MS-PBEl predicts that the AlKS2(001) surface (C2/c) (7.6 Å film) has an EA of 2.0 eV.